| formula | symmetry | method | surface formation energy [J/m2] |
|---|---|---|---|
| VSr2O4I (100) surface | Pbcm | r2SCAN | 0.36 |